DFT results

r2SCAN meta-GGA gives orthorhombic In3Mg5 (space group Fmmm) an interband ε2 (0.5 eV) of 122, an interband ε2 (0.75 eV) of 65, an interband ε2 (1 eV) of 30, an interband ε2 (1.25 eV) of 33, an interband ε2 (1.5 eV) of 44 and an interband ε2 (2 eV) of 23.
r2SCAN meta-GGA gives monoclinic AgCa3Ge3 (space group C2/m) an interband ε2 (0.5 eV) of 10, an interband ε2 (0.75 eV) of 8.6, an interband ε2 (1 eV) of 10, an interband ε2 (1.25 eV) of 11, an interband ε2 (1.5 eV) of 9.9 and an interband ε2 (2 eV) of 14.
r2SCAN meta-GGA predicts that tetragonal NiMg3 (space group P4_2/mnm) has an interband ε2 (0.5 eV) of 99, an interband ε2 (0.75 eV) of 56, an interband ε2 (1 eV) of 24, an interband ε2 (1.25 eV) of 17, an interband ε2 (1.5 eV) of 18 and an interband ε2 (2 eV) of 18.
r2SCAN meta-GGA gives hexagonal InAuTm (space group P-62m) an interband ε2 (0.5 eV) of 11, an interband ε2 (0.75 eV) of 8.8, an interband ε2 (1 eV) of 26, an interband ε2 (1.25 eV) of 41, an interband ε2 (1.5 eV) of 41 and an interband ε2 (2 eV) of 19.
r2SCAN meta-GGA predicts that ZrRu4Sn3 (space group I4/mmm) has an interband ε2 (0.5 eV) of 32, an interband ε2 (0.75 eV) of 23, an interband ε2 (1 eV) of 16, an interband ε2 (1.25 eV) of 14, an interband ε2 (1.5 eV) of 17 and an interband ε2 (2 eV) of 17.
r2SCAN+rVV10 gives AuSnTe4 (space group P2/m) an interband ε2 (3 eV) of 9.8 and an interband ε2 (5 eV) of 7.3.
r2SCAN meta-GGA predicts that tetragonal MnEuNH2 (space group P4/mmm) has an interband ε2 (3 eV) of 8.5 and an interband ε2 (5 eV) of 3.7.
r2SCAN meta-GGA gives antiperovskite PtMn3N (space group Pm-3m) an interband ε2 (0.5 eV) of 47, an interband ε2 (0.75 eV) of 29, an interband ε2 (1 eV) of 29, an interband ε2 (1.25 eV) of 21, an interband ε2 (1.5 eV) of 18 and an interband ε2 (2 eV) of 23.
r2SCAN+rVV10 predicts that La3Sb2Se (space group P-3m1) has an interband ε2 (3 eV) of 9.3 and an interband ε2 (5 eV) of 8.2.
r2SCAN meta-GGA predicts that rhombohedral Mg7Sr2 (space group R-3m) has an interband ε2 (0.5 eV) of 78, an interband ε2 (0.75 eV) of 56, an interband ε2 (1 eV) of 34, an interband ε2 (1.25 eV) of 23, an interband ε2 (1.5 eV) of 19 and an interband ε2 (2 eV) of 12.
r2SCAN meta-GGA predicts that Au3Sn2Si (space group C2/c) has an interband ε2 (0.5 eV) of 75, an interband ε2 (0.75 eV) of 40, an interband ε2 (1 eV) of 31, an interband ε2 (1.25 eV) of 30, an interband ε2 (1.5 eV) of 34 and an interband ε2 (2 eV) of 24.
r2SCAN meta-GGA gives hexagonal Sn3Au6Ca2 (space group P-62m) an interband ε2 (3 eV) of 10 and an interband ε2 (5 eV) of 5.2.
r2SCAN meta-GGA predicts that K3Os2P3 (space group P21/m) has an interband ε2 (0.5 eV) of 8.8, an interband ε2 (0.75 eV) of 7.5, an interband ε2 (1 eV) of 11, an interband ε2 (1.25 eV) of 6.3, an interband ε2 (1.5 eV) of 11 and an interband ε2 (2 eV) of 4.7.
r2SCAN meta-GGA predicts that tetragonal AlIn2MgLa (space group I-4m2) has an interband ε2 (0.5 eV) of 57, an interband ε2 (0.75 eV) of 33, an interband ε2 (1 eV) of 37, an interband ε2 (1.25 eV) of 28, an interband ε2 (1.5 eV) of 22 and an interband ε2 (2 eV) of 27.
r2SCAN meta-GGA gives tetragonal Pa2RbCs2O7 (space group I4/mmm) an interband ε2 (3 eV) of 0.02 and an interband ε2 (5 eV) of 2.5.
r2SCAN meta-GGA predicts that hexagonal SnTiHf (space group P6_3/mmc) has an interband ε2 (3 eV) of 12 and an interband ε2 (5 eV) of 11.
r2SCAN meta-GGA gives tetragonal Ir5ScP (space group P4/mmm) an interband ε2 (0.5 eV) of 60, an interband ε2 (0.75 eV) of 52, an interband ε2 (1 eV) of 52, an interband ε2 (1.25 eV) of 32, an interband ε2 (1.5 eV) of 30 and an interband ε2 (2 eV) of 20.
r2SCAN meta-GGA predicts that SrIrGe (space group P63/mmc) has an interband ε2 (0.5 eV) of 36, an interband ε2 (0.75 eV) of 12, an interband ε2 (1 eV) of 7.2, an interband ε2 (1.25 eV) of 3.5, an interband ε2 (1.5 eV) of 8.7 and an interband ε2 (2 eV) of 14.
r2SCAN+rVV10 gives NdPdScTe3 (space group P21/m) an interband ε2 (0.5 eV) of 3.3, an interband ε2 (0.75 eV) of 3.8, an interband ε2 (1 eV) of 4.8, an interband ε2 (1.25 eV) of 5.5, an interband ε2 (1.5 eV) of 7.3 and an interband ε2 (2 eV) of 15.
r2SCAN meta-GGA gives La3Au4Zn2 (space group Amm2) an interband ε2 (0.5 eV) of 89, an interband ε2 (0.75 eV) of 48, an interband ε2 (1 eV) of 30, an interband ε2 (1.25 eV) of 20, an interband ε2 (1.5 eV) of 23 and an interband ε2 (2 eV) of 15.
r2SCAN meta-GGA gives Mn5Co4Ru (space group P4/mmm) an interband ε2 (3 eV) of 24 and an interband ε2 (5 eV) of 7.1.
r2SCAN meta-GGA predicts that hexagonal Zr5CAs3 (space group P6_3/mcm) has an interband ε2 (3 eV) of 15 and an interband ε2 (5 eV) of 11.
r2SCAN meta-GGA predicts that tetragonal AgPt4Ca2Sb3 (space group P-4m2) has an interband ε2 (3 eV) of 11 and an interband ε2 (5 eV) of 6.4.
r2SCAN meta-GGA predicts that monoclinic Sn3Ir2 (space group C2/c) has an interband ε2 (3 eV) of 16 and an interband ε2 (5 eV) of 12.
r2SCAN meta-GGA gives tetragonal RuCoYP2 (space group I-4m2) an interband ε2 (3 eV) of 12 and an interband ε2 (5 eV) of 8.6.
r2SCAN meta-GGA gives Sr5ZnGa4 (space group P4/mmm) an interband ε2 (3 eV) of 5.3 and an interband ε2 (5 eV) of 4.1.
r2SCAN meta-GGA gives rhombohedral AuPt2RhMg4 (space group R-3m) an interband ε2 (0.5 eV) of 42, an interband ε2 (0.75 eV) of 22, an interband ε2 (1 eV) of 19, an interband ε2 (1.25 eV) of 20, an interband ε2 (1.5 eV) of 17 and an interband ε2 (2 eV) of 14.
r2SCAN meta-GGA predicts that monoclinic Sn4Rh2Ni (space group C2/m) has an interband ε2 (3 eV) of 16 and an interband ε2 (5 eV) of 8.9.
r2SCAN meta-GGA gives cubic Ga12PdLu4 (space group Im-3m) an interband ε2 (0.5 eV) of 134, an interband ε2 (0.75 eV) of 79, an interband ε2 (1 eV) of 62, an interband ε2 (1.25 eV) of 45, an interband ε2 (1.5 eV) of 41 and an interband ε2 (2 eV) of 27.
r2SCAN+rVV10 predicts that cubic AlBa3O (space group Pm-3m) has an interband ε2 (3 eV) of 4.8 and an interband ε2 (5 eV) of 2.6.
r2SCAN meta-GGA predicts that YPtP (space group P-6m2) has an interband ε2 (3 eV) of 8.7 and an interband ε2 (5 eV) of 10.
r2SCAN meta-GGA gives tetragonal Fe2CaSi2B (space group P4/mmm) an interband ε2 (3 eV) of 14 and an interband ε2 (5 eV) of 11.